| formula | space group | method | least direct gap by QSGW [eV] |
|---|---|---|---|
| triclinic Nb2O2BrF5 | P-1 | QSGW | 4.31 |
| tetragonal Si2BAs | I-42d | QSGW | 0.94 |
| triclinic Rb4Ti2NH2OF15 | P1 | QSGW | 9.77 |